AgCrF7 [C2/m], element: Ag by r²SCAN+U (U by linear response) → band gap by r2SCAN+U, with its own U and no V 1.20 eV